Simulation summary

gas-phase reaction TiCp2(OEt)2 → TiCp2(OEt) + OEt
functional: PBE0-D3(BJ)
Ti-O bond distance to the departing ligand in the reactant complex: 1.860 angstrom
overall Wiberg-Mayer bond order between the leaving ligand and the rest of the complex: 0.88
relaxed bond stiffness (inverse compliance) of the bond being cleaved: 241 N/m
q_Bader(LG), reactant (LG = leaving group): -0.60 e
vertical bond dissociation energy, electronic energy only: 351 kJ mol⁻¹

gas-phase reaction TiF4(OH2) → TiF4 + H2O
functional: PBE0-D3(BJ)
Ti-O bond distance to the departing ligand in the reactant complex: 2.295 angstrom
overall Wiberg-Mayer bond order between the leaving ligand and the rest of the complex: 0.21
relaxed bond stiffness (inverse compliance) of the bond being cleaved: 49 N/m
q_Bader(LG), reactant (LG = leaving group): 0.06 e
vertical bond dissociation energy, electronic energy only: 77 kJ mol⁻¹